First-principles data

Within PET-OMAD-S (machine-learned potential), Mo5WNb (Fmm2) (under uniaxial strain of +1.6% in the [001] direction) is found to have a volume of 15.7 Å^3/atom. Within DFT (r2SCAN), InKCs2I6 (Fm-3m) (under biaxial strain of +2.4% in the (001) plane) is found to have a strain energy of 4.621 meV/atom and a mean in-plane stress (negative in compression) of 0.618 GPa. Within DFT (PBE), Sn2In2CuAg3 (Pm) (under biaxial strain of +0.8% in the (100) plane) (remark: doubtful) is found to have a strain energy of 0.506 meV/atom. epsilon-dititanium nitride (P4_2/mnm) (under uniaxial strain of +1.5% in the [100] direction) was studied in MACE-MPA-0 (machine-learned potential) (remark: without LO-TO splitting), where its top zone-centre optical mode equals 559 cm^-1.